Calculated properties

At the DFT (r2SCAN) level, the (211) surface plane of BaCa3TiAs4 (P-43n, #218) (remark: may be polar) shows a surface energy of 0.9 J/m2.

According to DFT (r2SCAN), the (0001) surface plane of Ba4Ru3O12 (R-3m, #166) has a work function of 4.1 eV.

At the DFT (r2SCAN) level, Ba2SnMo2N4 (I4/mmm) shows a largest atomic moment of 0.37 μB, a magnetisation of 0.12 T, a size of the spin polarisation at Fermi level of 10 % and a lead of parallel spins over the best other order of 6 meV per magnetic atom.

According to DFT (r2SCAN), CoGa2Al (Cmcm) has a volume of 14 Å³/atom.